Simulation summary

- rutile GeO2 (P42/mnm), (100) surface, 8.9 Å film: PBE+D3(BJ) conduction band minimum below the vacuum level 6.1 eV
- monoclinic AlTaO4(001) surface (C2/m), t_film = 12.3 Å: HSE03 conduction band minimum below the vacuum level 2.5 eV